Computed values

When AlBrS (No. 11) is calculated with rev-vdW-DF2, the bulk modulus is 15 GPa.

We ran DFT (PBEsol) on C2CrN2W3 (No. 156) and found that its formation energy is -0.30 eV per atom.